DFT results

compound  space group  case  theory  remark  result
YbCuAl2  No. 12  Hf_Yb defect (20-fold site), 1 out of 9  r2SCAN+SOC  doubtful: the average over energy may be far from the value at the Fermi level itself, and can even change the other way  D(E) averaged from about 0.4 eV below to about 0.4 eV above EF 2.153 states/eV per atom
RuPt4Pd  No. 123  -  N12  -  volume per atom 14.8 Å3/atom
BaB2VO6  No. 148  Ge_B defect, 1 out of 8  HSE06  doubtful  calculated largest spacing between adjacent energy levels near the Fermi level 1.436 eV
Ti3W (001)  No. 63  d_slab = 8.8 Å  r2SCAN  -  D(E) averaged from about 0.2 eV below to about 0.2 eV above EF 1.244 states/eV per atom
Ti3Ir2Pt  -  (101) slab, thickness ≈ 11 Å, indexed as {301} in the underlying tetragonal cell  HSE06  -  calculated bandgap 0.00 eV
Na2AgPO4  No. 121  -  mBEEF  -  calculated largest spacing between adjacent energy levels near the Fermi level 2.333 eV; calculated E_LUMO − E_HOMO 2.333 eV
IrCu3  No. 194  neutral C_i defect, 24-atom host supercell  HSE06  -  D(E) averaged from about 0.4 eV below to about 0.4 eV above EF 0.389 states/eV per atom
Fr3TeSe  No. 143  I_Se defect, 1 out of 6  PBEsol  doubtful  calculated largest spacing between adjacent energy levels near the Fermi level 0.756 eV
Cs3IrF6  No. 12  -  PBEsol  doubtful  CBM effective mass 1.74 m0
K2CuPbN6O12  No. 69  neutral Vac_K defect, 44-atom host supercell  PBEsol+DMFT  -  largest long-lived d-shell local moment in the paramagnetic state 0.062 μ_B; max. instantaneous d moment 0.415 μ_B
YPtSi  No. 62  neutral Vac_Pt defect, 24 atoms per supercell, pure elements as reference  r2SCAN  -  defect formation energy 3.25 eV
Hf5MoN6  No. 187  -  r2SCAN+SOC  -  D(E) averaged from about 0.4 eV below to about 0.4 eV above EF 0.380 states/eV per atom
LaPdCuSn2 (010)  No. 11  d_slab = 8.9 Å  PBEsol  -  work function φ 4.07 eV
KMnF4  P21/c  (010) surface, 7.7 Å film  BEEF-vdW  doubtful: it includes the strain energy of another functional's geometry  E_surf 0.35 J/m²
TiNbV4  F-43m  Ta substituting for Nb, 1 in 4  r2SCAN  -  D(E) averaged from about 0.4 eV below to about 0.4 eV above EF 1.679 states/eV per atom
Pd6Ag2Ge  No. 189  neutral Ge_Ag defect, 27 atoms per supercell, pure elements as reference  OFR2  doubtful: it includes the strain energy of another functional's geometry  defect formation energy -1.25 eV
gamma-Na2MoO4  -  Cr_Mo defect, 1 out of 4  PBEsol  -  substitution energy 0.66 eV
Hg3SSe2  No. 36  -  PBEsol  -  volume per atom 27.6 Å3/atom
Mg2Cd4Se5Te  No. 1  As_Se defect (site 5 of 5), 1 out of 20  SG4  doubtful: it includes the strain energy of another functional's geometry  substitution energy 2.30 eV
GaAlS3  Cmc21  -  PET-OMat-S+D3(BJ) (machine-learned potential)  -  formation energy per atom -0.98 eV atom⁻¹
PdPtSb2 (10-10)  No. 164  d_slab = 10.7 Å  HSE06  -  work function φ 4.65 eV
Cd3Zn2SeTe4 (010)  No. 44  d_slab = 6.6 Å  HISS  -  ionisation energy 5.85 eV
ordered As2S1.5Te1.5  -  Bi_Te defect (6-fold site) in a sheet, 1 out of 6  PBEsol+D3(BJ)  doubtful  work function φ 5.35 eV
Pt5SnP  No. 123  Ni_Pt defect (11-fold site), 1 out of 20  r2SCAN+rVV10  -  substitution energy 0.02 eV